Crystal & Space group & Method & Average volume per atom [Å³/atom] \\
\hline
V2NbTa2C5 & Immm & PET-OMat-S (machine-learned potential) & 10.5 \\